| crystal | symmetry | case | functional | remark | result |
|---|---|---|---|---|---|
| Zn15Ge16AsP32 | I-4 | no spin | r2SCAN meta-GGA | - | volume 20.1 Å³/atom |
| Cs2AgBiCl6 double perovskite | Fm-3m | - | r2SCAN+rVV10 | - | net moment 0.00 μB/atom |
| lead tin tantalum telluride Pb4Sn11TaTe16 | Cm | - | r2SCAN+rVV10 | - | volume 32.1 Å³/atom |
| Mg-Pd-Zn compound Mg3Pd3Zn2 | Immm | - | r2SCAN+rVV10 | - | bulk modulus 106 GPa |
| MgZn2Te3 | Cc | interstitial N | r2SCAN+rVV10 | - | binding energy of one added N atom -2.75 eV; volume that one added N atom takes up 8.1 Å³; change of the cell's net moment with one N atom added 1 μB |
| O3-NaCoO2 | R-3m | - | HSE06 hybrid DFT | - | calculated band gap 4.11 eV |
| potassium zinc oxide K2Zn3O4 | C2/c | - | r2SCAN meta-GGA | - | bulk modulus 60 GPa |
| magnesium mercury tin arsenide MgHgSn2As4 | I-4 | interstitial germanium atom | a hydrogen-like model (on r2SCAN+rVV10's band mass) | a hydrogen-like estimate | defect's donor level by DD-RSH-CAM, below the conduction-band bottom 0.00 eV; defect's deepest level by DD-RSH-CAM, from the nearer band edge 0.01 eV |
| Sr3Cu2O5 | Immm | (001) surface | RPBE | - | adsorption energy of O by RPBE 2.41 eV; adsorption energy of Cl by RPBE -0.38 eV; adsorption energy of O less that of Cl by RPBE 2.80 eV |
| Sr7PdRh8Te8O48 | C2 | - | r2SCAN meta-GGA | the magnetic order is undecided | net moment 0.03 μB/atom |
| monazite-type LaAsO4 | P21/c | - | DD-r2SCANH with spin-orbit coupling | - | calculated band gap 7.79 eV |
| Ag2Al2SeS3 | C2 | temperature: 300, carriers: holes, doping: 19 | r2SCAN meta-GGA | - | ratio of the best axis's peak power factor with holes at 300 K by AMSET to the worst axis's at that doping 2.6; peak figure of merit with holes at 300 K for an assumed lattice 0.39; holes' deformation potential 1.3 eV; electronic permittivity, as AMSET was given it 5.5; static permittivity, as AMSET was given it 7.9 |